Simulation summary

an unsupported 12-cation-layer (101) slab cleaved from ferroelectric o-HfO2 (Pca21) (polar axis c, with 3 H2O taken up on each face and 1 × (H⁺ taken off on the positive face and H⁺ added on the negative face) per 36 Å² cell) was studied in r²SCAN+rVV10 (remark: not checked against measurements), where its distance between cation planes 1 and 2, counting from the positively polarised side equals 1.694 Å, its distance between cation planes 2 and 3, counting from the positively polarised side equals 1.859 Å, its distance between cation planes 3 and 4, counting from the positively polarised side equals 1.813 Å, its distance between cation planes 4 and 5, counting from the positively polarised side equals 1.802 Å, its distance between cation planes 5 and 6, counting from the positively polarised side equals 1.815 Å and its distance between cation planes 6 and 7, counting from the positively polarised side equals 1.811 Å.
a slab model of the monoclinic Hf0.5Zr0.5O2 (111) surface (P21/c, free-standing, 3 cation layers) (Hf and Zr in alternate planes, with 4 H2O taken up on each face per 49 Å² cell) was studied in r²SCAN+rVV10 (remark: not checked against measurements; sensitive to the arrangement of H), where its vertical distance from cation layer 1 to cation layer 2, counted from the face where the vacuum level is higher equals 2.831 Å and its vertical distance from cation layer 2 to cation layer 3, counted from the face where the vacuum level is higher equals 2.835 Å.
a free-standing (110) film of 8 cation layers cut from polar orthorhombic (Pca21) ZrO2 (polar axis c, with 3 HF taken up on each face per 37 Å² cell) was studied in r²SCAN+rVV10 (remark: not checked against measurements), where its cation layer 1–2 spacing (surface layer = 1, avg. of both sides) equals 1.645 Å, its cation layer 2–3 spacing (surface layer = 1, avg. of both sides) equals 2.020 Å, its cation layer 3–4 spacing (surface layer = 1, avg. of both sides) equals 1.637 Å and its cation layer 4–5 spacing (surface layer = 1, avg. of both sides) equals 2.029 Å.